First-principles data

CaCu5-type YCo5 / DFT-r2SCAN / maximum magnetic moment on an individual atom 1.87 Bohr magnetons / magnetic polarization J 1.12 T / abs((N_↑ − N_↓)/(N_↑ + N_↓)) at E_F 68 %; vs experiment: ordered moment 1.74 μB (CaCu5 type, for Co, neutron diffraction), saturation magnetisation 1.06 T (CaCu5 type, 298 K)
orthorhombic Ti3Sn (Cmcm, orthorhombic) / DFT-PBE / K_0 116 GPa